Calculated properties

| Compound | Symmetry | System | Theory | Remark | Result |
|---|---|---|---|---|---|
| hybrid organosilica glass (SiCOH) with CH₂ substituted for one in four bridging oxygens (simulation cell Si₃₂C₁₆O₄₈H₃₂) | - | reaction Si-O + NH3 → Si-NH2 + H-O of one molecule with one Si-O bond, at one 1.62 Å bond picked for a low transition state, with the attacked Si bonded to 4 O, and the leaving O to 2 Si at an angle of 135° to the bond, in the product | r2SCAN+rVV10 | the glass is a bond-switching model | Bader charge of the attacked Si 3.23 e; Bader charge of the leaving O -1.50 e; Bader charge of the molecule's N -1.60 e; Bader charge of the transferred H 0.65 e |
| Ru–CH₂CCH₂ bond cleavage in adsorbed Ru(CH₂CCH₂), giving Ru* + CH₂CCH₂*, on Ru(0001) | - | - | optB88-vdW//rev-vdW-DF2 | this method puts whole depositions too far uphill | reaction energy (each species adsorbed separately) -0.10 eV |
| amorphous InGaZnO4 of low density (4.75 g/cm³) | - | O atom (bonded to 1 In, 1 Ga and 1 Zn; 3.32 Å from the defect) at interstitial H (charge +1; as a hydroxyl; nearest metals Ga at 2.2 Å, Zn at 2.3 Å, Zn at 2.4 Å, In at 3.1 Å and Ga at 3.1 Å) | r2SCAN meta-GGA | such values missed their lab check; a learned potential made the glass; includes a lasting rearrangement of the glass | quadrupole coupling C_Q of ¹⁷O 5.15 MHz; field-gradient asymmetry η 0.30 |
| 5-layer stack of MoS2 in AbA BcB AbA BcB CbC stacking | - | sites lettered from the bottom, anions in capitals | rev-vdW-DF2 | not checked against measurements | lattice constant (fixed at the lone layer's) 3.163 Å; interlayer binding energy (per interface) 22.69 meV/Å²; electrostatic potential step (vacuum above minus below) -63.1 mV; out-of-plane 2D polarization (positive upward) -0.559 pC/m |
| 3C-silicon carbide | - | sulfur incorporated on the carbon sublattice, charge +2 | r2SCAN meta-GGA | - | distance from S to Si (the 4 nearest Si) 2.18 Å; stretching force constant between S and Si (the 4 nearest Si) 8.3 eV/Å² |
| O diffusion along the coincidence interface of Rh(111) with Ta-terminated WC-type TaN(0001) | - | matched at 16:13 surface cells, rotated by 13.9°, TaN strained by 1.5% and 1.5% | DFT (PBEsol) | the same calculation in r2SCAN missed its lab check; an idealized interface | energy of the substitutional O above the most stable state of O there 1.57 eV; energy of the interstitial O above the most stable state of O there 0.00 eV |
| M-phase (P21/c) ZrO₂ (001) film with 6 layers of metal ions and vacuum on both sides | - | with 1 × (O replaced by 2 Cl) on each face per 27 Å² cell | one-shot HSE06 on r2SCAN+rVV10 orbitals and geometries | not checked against measurements; the k-mesh can miss a band edge | ionisation energy (mean of both faces) 9.03 eV; electron affinity (mean of both faces) 3.91 eV; computed band gap (counting any surface states) 5.13 eV |
| M-phase (P21/c) HfO₂ (1̄11) film with 6 layers of metal ions and vacuum on both sides | - | bare, doped with 2 Sc for Hf and 1 O vacancy per 44 Å² cell, dopants in the outermost cation layer | r2SCAN+rVV10 | not checked against measurements | mean effective coordination number of Sc 5.3; mean bond length of Sc 2.106 Å; mean Bader charge of Sc 2.09 e; shortest distance from Sc to Sc 3.24 Å; shortest distance from Sc to O vacancy 2.25 Å; mean change in the bond vectors far from the dopants 0.01 Å |
| MoO₂Cl₂ + CO → MoOCl₂ + CO₂ (O transfer, gas phase) | - | - | transition-state theory with Eckart tunneling on PW6B95-D3(BJ)//ωB97X-D3(BJ) | the same calculation in ωB97M-V missed its lab check on rates; needs a change of spin, so may be far slower | log10 of the rate constant in cm³ molecule⁻¹ s⁻¹ (100 °C, singlet path, high-pressure limit) -30.1; log10 of the rate constant in cm³ molecule⁻¹ s⁻¹ (200 °C, singlet path, high-pressure limit) -26.6; log10 of the rate constant in cm³ molecule⁻¹ s⁻¹ (300 °C, singlet path, high-pressure limit) -24.3; log10 of the rate constant in cm³ molecule⁻¹ s⁻¹ (400 °C, singlet path, high-pressure limit) -22.7 |
| cubic aluminum arsenide | - | hydrogen incorporated on the arsenic sublattice, neutral, H relaxed off the site, like an interstitial beside a vacancy, 1e20 defects/cm³ | HSE06 (partly with r2SCAN force constants) + T-matrix and Boltzmann transport | the same calculation in r2SCAN missed its lab check | mean phonon-defect scattering rate (0.5 THz) 0.079 ns⁻¹; mean phonon-defect scattering rate (1 THz) 1.5 ns⁻¹; mean phonon-defect scattering rate (1.5 THz) 11 ns⁻¹; mean phonon-defect scattering rate (2 THz) 60 ns⁻¹; mean phonon-defect scattering rate (3 THz) 76 ns⁻¹; mean phonon-defect scattering rate (4 THz) 91 ns⁻¹ |
| Ni2Al3 | P-3m1 | Ti on Ni's site | r2SCAN meta-GGA | - | relaxation volume (180-site supercell) 13.6 Å³; distance from the defect atom to the nearest Al atom 2.49 Å; displacement of the Ti defect atom from the center of its site 0.09 Å; Bader charge of the Ti defect atom 0.85 e |
| fully strained (unrelaxed in-plane) epitaxial Os layer on Rh(100) | - | - | DFT (PBEsol) | the same calculation in r2SCAN+rVV10 missed its lab check on wetting | energy per atom to add monolayer 1 from the unstrained bulk metal (negative if it wets) 0.76 eV; energy per atom to add monolayer 2 from the unstrained bulk metal 0.04 eV; energy per atom to add monolayer 3 from the unstrained bulk metal 0.19 eV; change in surface energy from the first monolayer, against the bulk metal 1.71 J/m²; binding energy per atom of the first monolayer against free atoms (positive if bound) 8.70 eV; energy per atom to bury the first monolayer under the substrate's top layer -0.81 eV |
| unsupported (101) nanosheet comprising 6 cationic layers of orthorhombic Pca21-Hf₀.₅Zr₀.₅O₂ | - | polar axis c, Hf and Zr in alternate planes, 1×2 cell, with 1 × (O²⁻ added on the positive face and O²⁻ taken off on the negative face) per 74 Å² cell | one-shot HSE06 on r2SCAN+rVV10 orbitals and geometries | this method missed its lab check; the k-mesh can miss a band edge | ionisation energy (from the bulk band edge, polarization's positive face) 7.86 eV; ionisation energy (from the bulk band edge, polarization's negative face) 7.27 eV |
| amorphous Ta₂O₅ with 4.7 OH per 100 Å² of surface | - | reaction O-H* + Hf(NMe2)4 → O-Hf(NMe2)3* + HNMe2 (Hf(NMe2)4 = tetrakis(dimethylamido)hafnium) at a full inhibitor layer of (dimethylamino)trimethylsilane (bound by SiMe3(NMe2) + H* → SiC3H9* + C2H7N; 3.9 per nm²), 1.27 nm² cell, gas at 10 Pa | transition-state theory on r2SCAN+rVV10 | not checked against measurements; from a constrained structure, not a true saddle; one patch of a glass that a learned potential made; the final products' energy is unknown; the slab has a lower form; with estimated vibrations | log10 of the net rate per site in s⁻¹, ignoring competing reactions (150 °C) -64.0; log10 of the net rate per site in s⁻¹, ignoring competing reactions (250 °C) -53.1; log10 of the net rate per site in s⁻¹, ignoring competing reactions (350 °C) -45.6 |
| diffusion of the Si self-interstitial along the coincidence interface of Si-terminated CoSi2(111) with Ti(0001) | - | matched at 7:12 surface cells, rotated by 10.9°, Ti strained by -2.2% and -2.2% | r2SCAN meta-GGA | this method missed its lab check; an idealized interface; may depend on the cell's width; metastable, as the host can rebuild around the defect; the host has moments that may be an artifact; the defect probably lies lower away from the interface; not relaxed in its magnetic state; the defect's lowest form includes an antisite, and might come apart; the interface was relaxed in a higher electronic state | segregation energy from the same defect in bulk CoSi2 (negative if bound) -1.34 eV |
| initially bare NiAl(110), after adsorbing 1.1 Br per nm² | - | 0.92 nm² cell | RPBE//r2SCAN+rVV10 | r2SCAN+rVV10 missed its lab check on level shifts | work function 4.51 eV; change in work function from the unmodified surface -0.11 eV |
| short-circuited Al/o-ZrO₂/Al heterostructure (polar Pca2_1 phase, all layers (111)-oriented) | - | 6 cation planes thick, fcc Al strained to fit the film, abrupt single-domain model, polarization counted from cubic fluorite | LDA on r2SCAN+rVV10 geometries | the same calculation in r2SCAN+rVV10 missed its lab check; includes any change in the interface's bonding | change in the electron barrier on polarization switching (pointing away from the electrode minus toward it) -0.12 eV |
| bare C54-TiSi2(001) versus amorphous SiO2 with 4.1 OH per nm² | - | initial uptake of HfCl4 after the inhibitor trimethoxy(propyl)silane (100 Pa; a layer with a one-molecule gap in each cell wherever it stays), precursor at 10 Pa | transition-state theory on r2SCAN+rVV10 (no better than guessing on published processes) | this method missed its lab check on sticking probabilities; first steps on ideal surfaces, not a film's selectivity; one patch of a glass that a learned potential made; the slab has a lower form; this approach missed its lab check on selectivity; uptake on TiSi2(001) is rough | log10 of the uptake rate on TiSi2(001) over that on SiO2 (150 °C) 0.0; log10 of the uptake rate on TiSi2(001) over that on SiO2 (250 °C) 0.0; log10 of the uptake rate on TiSi2(001) over that on SiO2 (350 °C) 0.0 |
| niobium arsenide | I4₁md, no. 109 | freestanding 1.18-nm-thick (001)-oriented thin film, 8 atomic layers, unlike faces with the top one Nb-terminated, with 8.3 F atoms/nm² adsorbed in an ordered layer on the top face, 300 K, current along the more conductive in-plane <100> axis | r2SCAN meta-GGA | not checked against measurements | ballistic conductance per width 7.40 G₀/nm; ballistic conductance per cross-sectional area 0.487 ×10¹⁵ S/m²; ratio to the bulk's ballistic conductance per area 9.64; ratio to the bulk's conductivity (at the same constant relaxation time) 8.33 |
| amorphous Al2O3 on amorphous InGaZn4O7 | - | O vacancy with added 2 H (charge +2; 1.4 Å into the amorphous Al2O3 from the interface; nearest its centre are Al at 1.3 Å, O at 1.4 Å and O at 1.5 Å) in a stack | PBEsol on HSE06 geometries | atoms' shifts narrowly missed their lab check; one small model of the interface; includes a wider rearrangement of the stack | initial-state O 1s binding-energy shift caused by the defect (one atom 5.5 Å from the defect's centre) 0.27 eV |
| non-crystalline In–Ga–Zn oxide with [In]:[Ga]:[Zn] = 2:2:1 | - | O atom (of a hydroxyl; neighbours Zn at 2.09 Å (which has 4 O), In at 2.16 Å (6 O), Zn at 2.18 Å (6 O); H at 0.977 Å; 0.98 Å from the defect) at interstitial H (charge +1; as a hydroxyl; nearest metals Zn at 2.4 Å, Zn at 2.6 Å, In at 2.7 Å, In at 2.7 Å and In at 2.8 Å) | r2SCAN meta-GGA | not checked against measurements; a learned potential made the glass; without the cell's charged background, about 0.2 eV higher per unit of positive charge; with the core hole its sign may differ | initial-state O 1s binding-energy shift (relative to its element's mean in the defect-free film) 1.03 eV; initial-state O 1s binding-energy shift (relative to the same atom without the defect) 1.75 eV |
| the reaction CH2NH* → CH2N* + H* on Ni/Si-terminated NiSi(010) (axes b < a < c) | - | - | harmonic transition-state theory on r2SCAN+rVV10//rev-vdW-DF2 | the same calculation in rev-vdW-DF2 missed its lab check on barriers | log10 of the forward rate constant in s⁻¹ (200 °C) -4.8; log10 of the forward rate constant in s⁻¹ (300 °C) -1.7; log10 of the forward rate constant in s⁻¹ (400 °C) 0.6; log10 of the backward rate constant in s⁻¹ (300 °C, per site at unit coverages) 1.7; log10 of the reaction probability per collision from the gas (300 °C) 0.0 |
| gas-phase electron-impact dissociative ionization RuF₃(NH₂) + e⁻ → NH₂⁺ + RuF₃ + 2e⁻ | - | - | PBE0-D3(BJ)//ωB97X-D3(BJ) | not checked against measurements; a ground state's spin is unsure | thermochemical threshold energy at 0 K 13.58 eV |
| [In(C₂O₄)₂(H₂O)₂]⁻(aq) | - | distorted octahedral, singlet, ligand bound by 4 carboxyl O; ligand, in any protonation state: oxalate | B3LYP-D4/C-PCM with no outer waters | - | highest harmonic wavenumber 3801 cm-1 |